First-principles data

According to r²SCAN, Ca2Ni4Ge3Si [P-4m2] has a resistivity × MFP, worst axis of 26.2 ×10⁻¹⁶ Ω m².
At the r2SCAN+rVV10 level, Rb3NaPa2Te6 [C2/m] shows a size of the spin moment per protactinium atom with spin-orbit interaction included of 0.98 μB.
According to r²SCAN, Hf3Cu4Ga2 [C2/m] has a N(E_F) with SOC of 0.52 per eV per atom.
At the r2SCAN+rVV10 level, ReNClF5 [P2_1/m] shows a pressure coefficient of the band gap dE_g/dP of -93.7 meV/GPa, a computed V(dE_g/dV) of 1.26 eV, a computed direct-gap volume deformation potential a_V of 1.21 eV and a hydrostatic bulk modulus of 13.5 GPa.
At the r2SCAN + SOC level, CdIn2Se3S [P1] shows a VB split-off energy of 0.30 eV, a VB spin splitting of 0.00 meV, a linear-in-k valence-band spin-splitting parameter of 0.11 eV Å, a conduction-electron spin splitting of 0.00 meV and a spin-splitting coefficient α for conduction electrons of 0.15 eV Å.
According to r²SCAN, Cs4RbF5 [I4/m] has a VB1–VB2 splitting of 0.00 eV.
At the r²SCAN level, Fe5Ni6Rh [Cmmm] shows a density of states at the Fermi level of 0.57 per eV per atom.
According to r²SCAN, Y5Al3 [I4/mcm] has a resistivity × MFP, worst axis of 43.1 ×10⁻¹⁶ Ω m².